Li2SbNbO6 in #148 was studied in DFT (PBE), where its formation energy equals -2.05 eV per atom.